- cubic yttrium oxide, yttrium–oxygen divacancy: DFT (r2SCAN) (remark: the host may rearrange around v_O–v_Y(+3); the host may rearrange around v_Y(+1)) binding energy (positive if they attract) (v_O(+2) + v_Y(+1) → v_O–v_Y(+3)) 1.12 eV
- 4H-silicon carbide (space group P6_3mc), sulfur substituting for carbon complexed with sulfur substituting for carbon: hybrid DFT (HSE06) binding energy (positive if they attract) (Fermi level at the conduction band's bottom) 0.09 eV, binding energy (positive if they attract) (between neutral defects) 0.09 eV
- monoclinic zirconia, hydrogen interstitial defect complexed with an oxygen vacancy: hybrid DFT (HSE06) (remark: the atom fills the vacancy) binding energy (positive if they attract) (v_O(0) + H_i(+1) → v_O–H_i(+1)) 2.67 eV, binding energy (positive if they attract) (v_O(+1) + H_i(-1) → v_O–H_i(0)) 1.77 eV
- monoclinic hafnium oxide, tungsten substituting for hafnium complexed with carbon substituting for oxygen: hybrid DFT (HSE06) (remark: C_O–W_Hf can rearrange into a lower defect) binding energy (positive if they attract) (Fermi level at mid-gap) 2.93 eV, binding energy (positive if they attract) (between neutral defects) 3.83 eV
- low quartz (silica), zirconium substituting for silicon complexed with phosphorus substituting for silicon: hybrid DFT (HSE06) binding energy (positive if they attract) (Fermi level at the valence band's top) 0.41 eV, binding energy (positive if they attract) (Fermi level at mid-gap) 0.41 eV, binding energy (positive if they attract) (between neutral defects) 0.52 eV
- monoclinic gallium oxide, gallium vacancy complexed with nitrogen substituting for oxygen: hybrid DFT (HSE06) (remark: N_O–v_Ga(-4) may not be converged; N_O–v_Ga can rearrange into a lower defect; v_Ga can rearrange into a lower defect) binding energy (positive if they attract) (N_O(-1) + v_Ga(-3) → N_O–v_Ga(-4)) -1.23 eV
- IGZO (InGaZnO4) (space group P2/m), hydrogen interstitial defect complexed with a gallium vacancy, ordered mixed crystal: PBE0 (remark: v_Ga can rearrange into a lower defect) binding energy (positive if they attract) (v_Ga(-3) + H_i(+1) → v_Ga–H_i(-2)) 2.72 eV
- wurtzite GaN (space group P63mc), interstitial F next to interstitial H: DFT (r2SCAN) (remark: F_i–H_i can rearrange into a lower defect; F_i can rearrange into a lower defect) binding energy (positive if they attract) (F_i(0) + H_i(+1) → F_i–H_i(+1)) 0.81 eV, binding energy (positive if they attract) (F_i(-1) + H_i(+1) → F_i–H_i(0)) 1.38 eV
- HZO (HfZrO4) (space group Pc), oxygen vacancy complexed with tantalum substituting for hafnium, ordered mixed crystal: DFT (r2SCAN) binding energy (positive if they attract) (Ta_Hf(+1) + v_O(+2) → Ta_Hf–v_O(+3)) -0.05 eV, binding energy (positive if they attract) (Ta_Hf(+1) + v_O(0) → Ta_Hf–v_O(+1)) 0.46 eV, binding energy (positive if they attract) (Ta_Hf(0) + v_O(0) → Ta_Hf–v_O(0)) 0.66 eV, binding energy (positive if they attract) (Ta_Hf(-1) + v_O(0) → Ta_Hf–v_O(-1)) 0.82 eV, binding energy (positive if they attract) (Ta_Hf(-1) + v_O(-1) → Ta_Hf–v_O(-2)) 1.03 eV
- silicon (Si), nitrogen interstitial defect complexed with a nitrogen interstitial defect: hybrid DFT (HSE06) binding energy (positive if they attract) (Fermi level at the valence band's top) 3.00 eV, binding energy (positive if they attract) (Fermi level at mid-gap) 4.00 eV, binding energy (positive if they attract) (Fermi level at the conduction band's bottom) 3.44 eV, binding energy (positive if they attract) (between neutral defects) 4.00 eV
- alpha-Al2O3 (space group R-3c), C on Al's site next to Hf on Al's site: DFT (r2SCAN) (remark: C_Al–Hf_Al(-2) has rearranged away from the named sites; the host may rearrange around C_Al(-3)) binding energy (positive if they attract) (C_Al(-3) + Hf_Al(+1) → C_Al–Hf_Al(-2)) 2.35 eV
- β-Si3N4 (space group P63/m), C on Si's site next to a vacancy of Si: PBE0 (remark: the host may rearrange around C_Si–v_Si(-2); C_Si–v_Si can rearrange into a lower defect; v_Si can rearrange into a lower defect) binding energy (positive if they attract) (C_Si(0) + v_Si(-2) → C_Si–v_Si(-2)) 1.41 eV
- aluminum nitride (AlN), lithium substituting for aluminum complexed with carbon substituting for nitrogen: hybrid DFT (HSE06) (remark: C_N–Li_Al(+5) can rearrange into a lower defect; C_N–Li_Al(+5) may not be converged; C_N–Li_Al can rearrange into a lower defect; C_N(+4) may not be converged) binding energy (positive if they attract) (C_N(+4) + Li_Al(+1) → C_N–Li_Al(+5)) 5.82 eV